Simulation summary

r²SCAN predicts that hexagonal MnPtGa [P63/mmc] has a density ρ of 11.75 g/cm^3, an E_hull (compound itself excluded from the hull) of -38 meV per atom, a cohesive energy (E_coh) of 4.57 eV per atom and a density of states at the Fermi energy of 0.30 per eV per atom. r²SCAN gives Be2TeSe [P-4m2] a density ρ of 4.69 g/cm^3, an E_hull (compound itself excluded from the hull) of 42 meV per atom and a cohesive energy (E_coh) of 3.76 eV per atom. r²SCAN gives TiFe6Ge6 [P6/mmm] a density ρ of 7.70 g/cm^3, an E_hull (compound itself excluded from the hull) of 7 meV per atom, a cohesive energy (E_coh) of 4.45 eV per atom and a density of states at the Fermi energy of 0.16 per eV per atom. r²SCAN gives Nb2OsB2 [P4/mnc] a density ρ of 11.06 g/cm^3, an E_hull (compound itself excluded from the hull) of 24 meV per atom, a cohesive energy (E_coh) of 7.34 eV per atom and a density of states at the Fermi energy of 0.45 per eV per atom. r2SCAN+rVV10 gives SeTeZn2 [R3m] a density ρ of 5.55 g/cm^3, an E_hull (compound itself excluded from the hull) of 31 meV per atom and a cohesive energy (E_coh) of 2.79 eV per atom. r²SCAN predicts that sodium orthotellurate [P21/c] has a density ρ of 3.86 g/cm^3, an E_hull (compound itself excluded from the hull) of 14 meV per atom and a cohesive energy (E_coh) of 3.62 eV per atom. r²SCAN predicts that NbRuSi [Ima2] has a density ρ of 8.40 g/cm^3, an E_hull (compound itself excluded from the hull) of 20 meV per atom, a cohesive energy (E_coh) of 6.51 eV per atom and a density of states at the Fermi energy of 0.63 per eV per atom. r²SCAN gives H6LiMnRb2 [P-3m1] a density ρ of 2.70 g/cm^3, an E_hull (compound itself excluded from the hull) of -22 meV per atom and a cohesive energy (E_coh) of 2.32 eV per atom. r2SCAN+rVV10 gives AgCdGaTe3 [Cm] a density ρ of 5.88 g/cm^3, an E_hull (compound itself excluded from the hull) of 22 meV per atom and a cohesive energy (E_coh) of 2.86 eV per atom. r2SCAN+U gives CdNi2O6Te [R3] a density ρ of 6.66 g/cm^3 and an E_hull (compound itself excluded from the hull) of 8 meV per atom. r2SCAN+rVV10 predicts that kröhnkite-type Na2Cd(SO4)2·2H2O has a density ρ of 3.23 g/cm^3, an E_hull (compound itself excluded from the hull) of -5 meV per atom and a cohesive energy (E_coh) of 4.10 eV per atom. r2SCAN+rVV10 gives LiMnO4 [P21/c] a density ρ of 3.00 g/cm^3, an E_hull (compound itself excluded from the hull) of 168 meV per atom and a cohesive energy (E_coh) of 4.27 eV per atom.